Within transition-state theory on r2SCAN+rVV10, the reaction Ru(EtCp)2 → C14H17Ru* + H* (by C-H scission; Ru(EtCp)2 = bis(ethylcyclopentadienyl)ruthenium) at a full inhibitor layer of CF3COOH (bound by CF3COOH → C2O2F3* + ½ H2; 6.3 per nm²) on bare ruthenium(0001) (A = 1.57 nm², P = 10 Pa) (remark: not checked against measurements; from a constrained structure, not a true saddle; the final products' energy is unknown; the inhibitors move aside, over an unknown barrier; with estimated vibrations) is found to have a log10 of the net rate per site in s⁻¹, ignoring competing reactions (150 °C) of -39.3, a log10 of the net rate per site in s⁻¹, ignoring competing reactions (250 °C) of -32.1 and a log10 of the net rate per site in s⁻¹, ignoring competing reactions (350 °C) of -27.1.

The reaction O-H* + HfCp(OMe)3 → O-Hf(OMe)3* + CpH (HfCp(OMe)3 = (cyclopentadienyl)trimethoxohafnium) on a-HfO₂ with a surface OH coverage of 6.7 per nm² (A = 1.19 nm², P = 10 Pa) was studied in transition-state theory on r2SCAN+rVV10 (remark: this method missed its lab check on sticking probabilities; one patch of a glass that a learned potential made; with estimated vibrations), where its log10 of the net rate per site in s⁻¹, ignoring competing reactions (150 °C) equals 0.0, its log10 of the net rate per site in s⁻¹, ignoring competing reactions (250 °C) equals 2.6, its log10 of the net rate per site in s⁻¹, ignoring competing reactions (350 °C) equals 3.9 and its log10 of the net rate per site in s⁻¹, ignoring competing reactions (450 °C) equals 3.8.

Within transition-state theory on rev-vdW-DF2//r2SCAN+rVV10, the reaction N-H* + Ru(C6H6)(chd) → N-Ru(C6H6)(chd·H)* (Ru(C6H6)(chd) = (benzene)(1,3-cyclohexadiene)ruthenium) at a full inhibitor layer of acetylacetone (enol) (bound by Hacac + NH2* → C5H7O2* + NH3; 3.4 per nm²), less one molecule per cell, on amorphous Si₃N₄, surface groups: 4.3 NH₂/nm² + 4.3 NH/nm² (A = 1.16 nm², P = 10 Pa) (remark: not checked against measurements; a spectator ligand has slipped on or left its metal; an unconfirmed saddle; its edge-sharing tetrahedra may be unusually reactive; one patch of a glass that a learned potential made; the product can fall back, so it assumes a further step that takes 1 s; the slab has a lower form; with estimated vibrations) is found to have a log10 of the net rate per site in s⁻¹, ignoring competing reactions (150 °C) of -33.0, a log10 of the net rate per site in s⁻¹, ignoring competing reactions (250 °C) of -29.6 and a log10 of the net rate per site in s⁻¹, ignoring competing reactions (350 °C) of -27.3.

Within transition-state theory on r2SCAN+rVV10, the reaction Hf(MeCp)2Me(OMe) → Hf(MeCp)2Me* + OMe* (Hf(MeCp)2Me(OMe) = methoxo(methyl)bis(methylcyclopentadienyl)hafnium) on bare molybdenum(110) (A = 1.12 nm², P = 10 Pa) (remark: this method missed its lab check on sticking probabilities; a higher saddle may lie on the way; crowded by its periodic images; other bonds change too; the adsorbed molecule has a nearly broken bond; the product can fall back, so it assumes a further step that takes 1 s) is found to have a log10 of the net rate per site in s⁻¹, ignoring competing reactions (150 °C) of 3.7, a log10 of the net rate per site in s⁻¹, ignoring competing reactions (250 °C) of 3.4, a log10 of the net rate per site in s⁻¹, ignoring competing reactions (350 °C) of 3.0 and a log10 of the net rate per site in s⁻¹, ignoring competing reactions (450 °C) of 2.8.

The reaction C2H3O2* + NH3 → AcOH + NH2* at a full inhibitor layer of acetic acid (bound by AcOH + OH* → C2H3O2* + H2O; 3.4 per nm²) on a-SiO₂ with a surface OH coverage of 4.1 per nm² (A = 1.45 nm², P = 10 Pa) was studied in transition-state theory on HSE06-D3(BJ)//r2SCAN+rVV10 (remark: r2SCAN+rVV10 missed its lab check on layers' densities and losses; a higher saddle may lie on the way; one patch of a glass that a learned potential made; the loss may only thin the layer; the slab has a lower form), where its log10 of the net rate per site in s⁻¹, ignoring competing reactions (150 °C) equals -4.0, its log10 of the net rate per site in s⁻¹, ignoring competing reactions (250 °C) equals -3.2, its log10 of the net rate per site in s⁻¹, ignoring competing reactions (350 °C) equals -2.7 and its log10 of the net rate per site in s⁻¹, ignoring competing reactions (450 °C) equals -2.3.

Within transition-state theory on r2SCAN+rVV10, the reaction HfCp(NMe2)3 → Hf(C5H5)(NMe2)2* + NMe2* (HfCp(NMe2)3 = (cyclopentadienyl)tris(dimethylamido)hafnium) at a full inhibitor layer of methanesulfonic acid (bound by MeSO3H → CH3SO3* + ½ H2; 6.1 per nm²), less one molecule per cell, on bare tungsten(110) (A = 1.48 nm², P = 10 Pa) (remark: not checked against measurements; a lower path may exist; from a constrained structure, not a true saddle; the final products' energy is unknown; the inhibitors move aside, over an unknown barrier; with estimated vibrations) is found to have a log10 of the net rate per site in s⁻¹, ignoring competing reactions (150 °C) of -69.0, a log10 of the net rate per site in s⁻¹, ignoring competing reactions (250 °C) of -57.2 and a log10 of the net rate per site in s⁻¹, ignoring competing reactions (350 °C) of -49.1.

The reaction [C4H7O]* + Ru(EtCp)2 → EtCp* + [C4H7O]Ru(EtCp)* (Ru(EtCp)2 = bis(ethylcyclopentadienyl)ruthenium) at a full inhibitor layer of butanal (bound by butanal → C4H7O* + ½ H2; 5.6 per nm²) on clean TiN(100) (A = 1.78 nm², P = 10 Pa) was studied in transition-state theory on rev-vdW-DF2//r2SCAN+rVV10 (remark: not checked against measurements; a structure isn't fully relaxed; from a constrained structure, not a true saddle; the final products' energy is unknown; with estimated vibrations), where its log10 of the net rate per site in s⁻¹, ignoring competing reactions (150 °C) equals -86.0, its log10 of the net rate per site in s⁻¹, ignoring competing reactions (250 °C) equals -69.7 and its log10 of the net rate per site in s⁻¹, ignoring competing reactions (350 °C) equals -58.6.

The reaction BuCHCH2 → C6H11* + H* (by C-H scission; BuCHCH2 = 1-hexene) on bare Cu(111) (0.88 nm² cell, gas at 10 Pa) was studied in transition-state theory on optB88-vdW//r2SCAN+rVV10 (remark: r2SCAN+rVV10 missed its lab check on sticking probabilities; assumes that the H is carried off), where its log10 of the net rate per site in s⁻¹, ignoring competing reactions (150 °C) equals -3.2, its log10 of the net rate per site in s⁻¹, ignoring competing reactions (250 °C) equals -2.7, its log10 of the net rate per site in s⁻¹, ignoring competing reactions (350 °C) equals -2.3 and its log10 of the net rate per site in s⁻¹, ignoring competing reactions (450 °C) equals -2.0.

The reaction CF3C2H4SH → C3H4F3S* + H* (by S-H scission) on amorphous Al2O3 with 7.2 OH per nm² (1.11 nm² cell, gas at 10 Pa) was studied in transition-state theory on optB88-vdW//r2SCAN+rVV10 (remark: r2SCAN+rVV10 missed its lab check on sticking probabilities; a lower path may exist; one patch of a glass that a learned potential made; the product can fall back, so it assumes a further step that takes 1 s; the slab has a lower form; with estimated vibrations), where its log10 of the net rate per site in s⁻¹, ignoring competing reactions (150 °C) equals -7.9, its log10 of the net rate per site in s⁻¹, ignoring competing reactions (250 °C) equals -9.2, its log10 of the net rate per site in s⁻¹, ignoring competing reactions (350 °C) equals -10.2 and its log10 of the net rate per site in s⁻¹, ignoring competing reactions (450 °C) equals -10.8.

Within transition-state theory on rev-vdW-DF2//r2SCAN+rVV10, the reaction O-H* + Ru(EtCp)2 → O-Ru(EtCp)* + EtCpH (Ru(EtCp)2 = bis(ethylcyclopentadienyl)ruthenium) at a full inhibitor layer of acetylacetone (enol) (bound by Hacac + OH* → C5H7O2* + H2O; 2.8 per nm²), less one molecule per cell, on wurtzite CoO(0001) with 5.7 bridging OH per nm² (a model of native cobalt oxide) (A = 1.40 nm², P = 10 Pa) (remark: not checked against measurements; an unconfirmed saddle; its electronic state is in doubt; other bonds change too; this method nearly closes the oxide's gap; with estimated vibrations) is found to have a log10 of the net rate per site in s⁻¹, ignoring competing reactions (150 °C) of -24.9, a log10 of the net rate per site in s⁻¹, ignoring competing reactions (250 °C) of -20.3 and a log10 of the net rate per site in s⁻¹, ignoring competing reactions (350 °C) of -17.2.

The reaction HfCl4 → HfCl3* + Cl* at a full inhibitor layer of bis(dimethylamino)dimethylsilane (bound by SiMe2(NMe2)2 → SiC6H17N2* + ½ H2; 1.2 per nm²), less one molecule per cell, on bare platinum(111) (A = 1.67 nm², P = 10 Pa) was studied in transition-state theory on rev-vdW-DF2//r2SCAN+rVV10 (remark: not checked against measurements; an unconfirmed saddle; the product can fall back, so it assumes a further step that takes 1 s; with estimated vibrations), where its log10 of the net rate per site in s⁻¹, ignoring competing reactions (150 °C) equals -2.0, its log10 of the net rate per site in s⁻¹, ignoring competing reactions (250 °C) equals -1.5 and its log10 of the net rate per site in s⁻¹, ignoring competing reactions (350 °C) equals -1.1.

The reaction Hf(MeCp)2Me2 → Hf(MeCp)2Me* + Me* (Hf(MeCp)2Me2 = dimethylbis(methylcyclopentadienyl)hafnium) on a-TiO₂ with a surface OH coverage of 4.1 per nm² (A = 1.46 nm², P = 10 Pa) was studied in transition-state theory on HSE06-D3(BJ)//r2SCAN+rVV10 (remark: r2SCAN+rVV10 missed its lab check on sticking probabilities; a lower path may exist; one patch of a glass that a learned potential made; the path runs on past a lower product; the product can fall back, so it assumes a further step that takes 1 s; the saddle may be that of another motion; with estimated vibrations), where its log10 of the net rate per site in s⁻¹, ignoring competing reactions (150 °C) equals -2.2, its log10 of the net rate per site in s⁻¹, ignoring competing reactions (250 °C) equals -2.7, its log10 of the net rate per site in s⁻¹, ignoring competing reactions (350 °C) equals -4.7 and its log10 of the net rate per site in s⁻¹, ignoring competing reactions (450 °C) equals -6.2.

Within transition-state theory on r2SCAN+rVV10, the reaction O-H* + Ru(tmm)(CO)3 → O-Ru(CO)3(tmm·H)* (Ru(tmm)(CO)3 = tricarbonyl(trimethylenemethane)ruthenium) at a full inhibitor layer of butylphosphonic acid (bound by BuPO3H2 + OH* → PC4H10O3* + H2O; 4.5 per nm²), less one molecule per cell, on hydroxylated m-ZrO₂(1̄11) surface (4.5 bridging OH/nm²) (A = 1.33 nm², P = 10 Pa) (remark: not checked against measurements; a higher saddle may lie on the way; from a constrained structure, not a true saddle; the product can fall back, so it assumes a further step that takes 1 s; the reference layer relaxed to a lower form; the true top may be higher; with estimated vibrations) is found to have a log10 of the net rate per site in s⁻¹, ignoring competing reactions (150 °C) of -34.6, a log10 of the net rate per site in s⁻¹, ignoring competing reactions (250 °C) of -30.6 and a log10 of the net rate per site in s⁻¹, ignoring competing reactions (350 °C) of -27.8.

Within transition-state theory on r2SCAN+rVV10, the reaction O-H* + Ru(EtCp)(dmpd) → O-Ru(EtCp)* + Hdmpd (Ru(EtCp)(dmpd) = (2,4-dimethylpentadienyl)(ethylcyclopentadienyl)ruthenium) on Cu2O(100) with 5.6 bridging OH per nm² (a model of copper's native oxide) (1.43 nm² cell, gas at 10 Pa) (remark: this method missed its lab check on sticking probabilities; crowded by its periodic images; the saddle may be that of another motion) is found to have a log10 of the net rate per site in s⁻¹, ignoring competing reactions (150 °C) of -2.4, a log10 of the net rate per site in s⁻¹, ignoring competing reactions (250 °C) of -2.3, a log10 of the net rate per site in s⁻¹, ignoring competing reactions (350 °C) of -2.2 and a log10 of the net rate per site in s⁻¹, ignoring competing reactions (450 °C) of -2.1.

The reaction Mo(C6H6)2 → Mo(C6H6)* + C6H6 on H/Si(100)-(2×1) at one H per dimer atom (A = 1.18 nm², P = 10 Pa) was studied in transition-state theory on r2SCAN+rVV10 (remark: this method missed its lab check on sticking probabilities; a lower path may exist; a structure isn't fully relaxed; other bonds change too; the saddle covers only part of the step), where its log10 of the net rate per site in s⁻¹, ignoring competing reactions (150 °C) equals -12.5, its log10 of the net rate per site in s⁻¹, ignoring competing reactions (250 °C) equals -9.9, its log10 of the net rate per site in s⁻¹, ignoring competing reactions (350 °C) equals -8.2 and its log10 of the net rate per site in s⁻¹, ignoring competing reactions (450 °C) equals -6.9.

Within transition-state theory on r2SCAN+rVV10, the reaction O-H* + Mo(C6H6)2 → O-Mo(C6H6)(C6H6·H)* on a-Ta₂O₅ with a surface OH coverage of 4.7 per nm² (A = 1.27 nm², P = 10 Pa) (remark: this method missed its lab check on sticking probabilities; a lower path may exist; a structure isn't fully relaxed; one patch of a glass that a learned potential made; the product can fall back, so it assumes a further step that takes 1 s; the slab has a lower form) is found to have a log10 of the net rate per site in s⁻¹, ignoring competing reactions (150 °C) of -1.9, a log10 of the net rate per site in s⁻¹, ignoring competing reactions (250 °C) of -3.4, a log10 of the net rate per site in s⁻¹, ignoring competing reactions (350 °C) of -5.1 and a log10 of the net rate per site in s⁻¹, ignoring competing reactions (450 °C) of -6.3.